Calculated properties

Compound & Space group & Case & Theory & Remark & Result \\
\hline
Ti4GeSi7 & C2 & -1.2% uniaxial strain along [010] & PET-MAD-S 1.6 (machine-learned potential) & - & volume 13.9 Å³/atom \\
Sb & No. 194 & - & PET-OMAD-S (machine-learned potential) & doubtful: it includes the strain energy of another functional's geometry & energy relative to the R-3m structure 143.1 meV/atom \\
TiNiCoAl & P4mm & - & GGA-PBE & - & density 6.256 g/cm³; mean distance to the nearest neighbour 2.530 Å; lattice constant a 2.986 Å; lattice constant c 5.730 Å; mean distance from the Ni site to its 14 nearest neighbours 2.725 Å \\
intermetallic TaNiAl$_{2}$ & No. 139 & - & MACE-MPA-0 (machine-learned potential) & doubtful: it relaxed to a cell whose proportions differ from the given one's by over 8% & formation energy -0.04 eV/atom \\
TiAl & P-6m2 & - & PET-OMat-S (machine-learned potential) & - & volume 16.6 Å³/atom \\
HfMoN2 & P3m1 & on the lattice of TiMoN2 & DFT-LDA & - & density of states within about 0.2 eV of the Fermi level 0.366 states/eV per atom; mean Fermi velocity 2.483 10⁵ m/s \\
intermetallic GdNi$_{5}$ & No. 191 & +3% uniaxial strain parallel to [11-20] & MACE-MPA-0 (machine-learned potential) & - & energy relative to the unstrained cell 6.351 meV/atom; uniaxial stress, positive in tension 4.827 GPa \\
intermetallic RhPtAl$_{2}$ & No. 123 & in the unit cell of RhNiAl$_{2}$ & GGA-PBEsol & - & density of states within about 0.2 eV of the Fermi level 0.517 states/eV per atom; mean Fermi velocity 4.952 10⁵ m/s \\